Computed values

| compound | space group | system | method | remark | result |
|---|---|---|---|---|---|
| Rh/Rh(111), single adatom at a B-type step with alternating Rh and Ni edge atoms | - | - | transition-state theory on PBEsol | the same calculation in r2SCAN+rVV10 missed its lab check on barriers; functionals disagree on its spin; the added element's arrangement is assumed | rate per path of hopping on the terrace (25 °C) 7.8e+08 s⁻¹; rate per path of hopping on the terrace (100 °C) 3.9e+09 s⁻¹; rate per path of hopping on the terrace (250 °C) 2.4e+10 s⁻¹; rate per path of hopping on the terrace (400 °C) 6.6e+10 s⁻¹ |
| cubic Ir | Fm-3m | under (111)[11-2] shear, all other stress components relaxed | RPBE | the same calculation in r2SCAN missed its lab check; in r2SCAN an instability sets in before the peak | ideal shear strength (first peak of the true stress) 17.8 GPa |